Calculated properties

At the r2SCAN+rVV10 level, a single W adatom on one layer of pseudomorphic Pd on Cu(100) (remark: a lower site may have been missed; probably depends on the cell's size; the added element's arrangement is assumed) shows a distance to the closest Pd atom at the transition state for the easiest surface hop of 2.27 Å, a Δz from the clean surface's topmost atom, at the saddle point of the hop with the lowest activation energy of 1.35 Å, an atoms-in-molecules (AIM) charge at the saddle point of the minimum-barrier hop of 0.92 e and a magnitude of the adatom's Hirshfeld spin moment at the transition state of the lowest-barrier hop of 1.00 μ_B. According to DFT (PBEsol), a single Cr adatom on Pd(100) has a d_min(adatom–Pd) at the lowest-energy adsorption site of 2.41 Å, a vertical distance above the outermost atom of the clean surface, at the minimum-energy site of 1.40 Å, a Bader charge at the preferred adsorption site of 0.80 e and a size of the adatom's Hirshfeld spin moment at its lowest-energy binding site of 3.20 μ_B.